First-principles data

At the PBEsol level, CdSeO₄(1 0 0) surface [No. 31] (13.1 Å thin film) shows an EA of 5.9 eV.

According to HSE06, a (10-10)-oriented film of La₆GaSb₂ (film thickness ~15 Å, plane indexed on the ordered lattice, Lu replacing the outermost La atoms) has a mean density of states in a window of roughly ±0.2 eV centred on EF of 0.991 states/eV per atom.

According to SevenNet-0 (machine-learned potential), a neutral O interstitial defect (Oᵢ) in HgZn₂SSe₂ [No. 6] (pure-element reservoirs, 24-atom supercell) has a formation enthalpy of 0.2 eV.

According to Stillinger-Weber (force field), ordered Cd₀.₂₅Hg₀.₂₅Zn₀.₅Te [No. 6] has a bulk modulus B0 of 48 GPa.

At the WC level, a neutral C vacancy in Al2CO [P-4m2] (32-atom cell) shows a calculated max. energy gap near EF of 0.419 eV and a calculated energy gap between occupied and unoccupied states of 0.000 eV.

At the BLYP level, the (010) surface of Tl2HfSe3 [P21/m] (4.0 Å film) shows an EA of 3.3 eV.

At the PET-OMat-S (machine-learned potential) level, Ru₃Co₇Cu₄ [No. 156] shows a ΔHf of 0.1 eV/atom.

According to PBEsol, a substitutional Si impurity at the P site (SiP) in LaPS [No. 62] (1-in-8 replacement) (remark: doubtful) has a net spin magnetisation per cell of 0.250 Bohr magnetons and a maximum local spin moment of 0.044 Bohr magnetons.

At the HSE06 level, a substitutional S impurity at the Te site (STe) (next to 4 Cd) in ordered Cd₀.₇₅Hg₀.₂₅Te [No. 38] (1-in-16 replacement) (remark: doubtful: it includes the strain energy of another functional's geometry) shows a ΔE_sub of -0.2 eV.

At the LDA level, FePTe [P21/c] shows a calculated max. energy gap near EF of 0.692 eV and a calculated energy gap between occupied and unoccupied states of 0.692 eV.

According to HSE06, ordered Rb₀.₅K₂.₅As(11-20) surface [No. 156] (5.8 Å thin film) has a calculated energy band gap of 0.4 eV.

At the WC level, Y₂NBi(1 0 0) surface [No. 129] (11.3 Å thin film) (remark: doubtful: it includes the strain energy of another functional's geometry) shows a surface energy of 1.1 J m⁻².